DFT results

When the orthorhombic PtPdRb2O4(010) surface [Amm2] (thickness t = 7.3 Å) is calculated with PBEsol+DMFT, the highest long-lived on-site d-electron moment in the paramagnetic (PM) phase is 0.063 μ_B, the largest instantaneous d-electron local moment is 0.917 μ_B and the ratio of the quasiparticle effective mass to the band mass is 1.008.